Computed values

According to r2SCAN ΔSCF, a complex of beryllium on the silicon site and fluorine on the carbon site in 4H-SiC (4H polytype, charge -1, on the C site with 4 Si at 1.89 Å and the Si site with 4 C at 1.89 to 1.90 Å, atom: F with 1 Si at 1.67 Å and 1 Be at 1.93 Å, part of the defect) (remark: such values missed their lab check, which had only other elements) has a F 1s core-level binding energy shift relative to substitutional F on the C site in charge state +1 of -1.81 eV, an initial-state contribution to the F 1s core-level shift relative to substitutional F on the C site in charge state +1 of -1.88 eV and a final-state screening term in ΔE_B(F 1s) relative to F_C(q = +1) of 0.07 eV.
At the HSE06 on r2SCAN geometries level, an O atom (bonded to 3 In and 1 Ga; 3.65 Å from the defect) at an O vacancy (charge 0; the missing O was bonded to 2 In and 2 Ga; nearest metals Ga at 1.3 Å, In at 1.9 Å, In at 2.2 Å, Ga at 2.6 Å and Ga at 3.6 Å) in non-crystalline In-Ga oxide of metal composition In:Ga = 1:1 (remark: such values missed their lab check; a learned potential made the glass) shows a nuclear quadrupole coupling constant C_Q of ¹⁷O of -3.41 MHz.